FeB-type MnB(001) slab in Pnma, slab thickness = 4.1 Å; DFT-PBE (remark: doubtful); net magnetization 0.49 μB per atom
baddeleyite-type TaNO(010) slab, slab thickness = 7.6 Å; HSE06@PBE; calculated band-gap energy 1.80 eV [lab value: bulk TaNO (P21/c): band gap 2.4 eV]
Ga4AlP5 in R3m, (11-20) surface, 5.7 Å film; revPBE; ionization energy 5.21 eV
3C-SiC in F-43m, Ge substituting for Si, 1 in 16; DFT-PBEsol; energy of substitution 1.31 eV
zircon-type ZrSiO4(110) slab, slab thickness = 4.6 Å; rigid-ion Morse (force field); E_surf 2.25 J/m^2
MgHg4Te5 in F222, Ga substituting for Hg (site 1 of 2), substitution level 1/12; DFT-PBEsol; energy of substitution 0.20 eV
GeSSe, neutral Ge vacancy in a sheet, biaxial strain ε_∥ = -1%, cell size 36 atoms; DFT (LDA) (remark: doubtful); workfunction 5.34 eV
SnBiSbS4, sheet; DFT-PBE (remark: doubtful); E_vac − E_CBM 5.19 eV